Computed values

At the DFT (r2SCAN) level, a (11-20) film of CoPt2Ni2Si4 (about 8 Å thick) shows a density of states within about 0.2 eV of the Fermi energy of 0.595 states/eV per atom. At the hybrid DFT (HSE06) level, the point defect Va_F^{×} (site 2 of 3) in a sheet of MgV2O2F8 (26-atom supercell) (remark: doubtful) shows an electron affinity (EA) of 6.81 eV.